* AuBi₆Pd (112̄0) (space group R3̄), 7.0 Å thick film: r2SCAN meta-GGA (remark: doubtful: the cells may differ in a second way, such as a distortion that only some of them made, so their differences needn't come from the stated change) surface energy γ 0.38 J/m^2
* Al₂Co₃Ga (110) (space group P4/mmm), 6.0 Å thick film: HSE06 hybrid DFT near-Fermi-level density of states (DOS, window half-width ≈ 0.2 eV) 0.373 states/eV per atom
* WV2IrO8 (space group Imm2), Sc substituting for V (site 2 of 2), 1 in 6: HSE06 hybrid DFT ΔE_sub -1.93 eV
* CuIrNi₆ (space group P4/mmm), Fe at the Ni position (next to 4 Ir and 8 Ni), 1 out of 24: BEEF-vdW (remark: doubtful: it includes the strain energy of another functional's geometry) ΔE_sub -0.27 eV
* Al₂CN₂Ti₅ (space group R3̄m): TM near-Fermi-level density of states (DOS, window half-width ≈ 0.4 eV) 0.442 states/eV per atom
* Na3Sr2CaSb2Bi (space group Amm2), (010) surface, 20.9 Å film: GGA-PBEsol calculated bandgap 0.41 eV
* BaPdAgZn (space group R3m): r2SCAN+D3(BJ)-ATM near-Fermi-level density of states (DOS, window half-width ≈ 0.4 eV) 0.375 states/eV per atom
* HfSnZnN (space group Cmcm): r2SCAN meta-GGA atomic volume 18.7 Å3/atom
* CuLiMgSSiTe₃ (space group P1): HSE06 hybrid DFT energy relative to the composition-weighted average of MgCu₂SiSTe₃ and MgLi₂SiSTe₃ in their Cm forms 1.421 meV atom⁻¹
* Sr2LuNbO6 (space group P21/c), (010) surface, 11.6 Å film: GGA-PBEsol conduction band minimum below the vacuum level 2.71 eV
* Ta2Te3, Se substituting for Te (site 1 of 3) in a sheet, 1 in 18: HSE06 hybrid DFT ΔE_sub -0.68 eV
* pyrite-type ruthenium disulfide, N at the S position, 1 out of 16: r2SCAN meta-GGA calculated maximum gap around the Fermi energy 0.918 eV, calculated highest occupied to lowest unoccupied eigenvalue gap 0.000 eV; vs observed: undoped RuS2 (laurite, Pa-3): band gap = 1.4 eV (approximate value)
* CGe₃Sn (space group Cm): BLYP near-Fermi-level density of states (DOS, window half-width ≈ 0.4 eV) 0.120 states/eV per atom
* MgZrRhZn (space group F-43m), (110) surface, 9.1 Å film: r2SCAN+rVV10 work function Φ 3.90 eV
* Ti₃W₄ (010) (space group Fmm2), 11.3 Å thick film: r2SCAN meta-GGA work function Φ 4.65 eV
* B₂CaS₄ (space group Cc): r2SCAN meta-GGA unit cell dimension a 6.471 Å, cell parameter along the b axis 14.62 Å, unit-cell edge length c 6.047 Å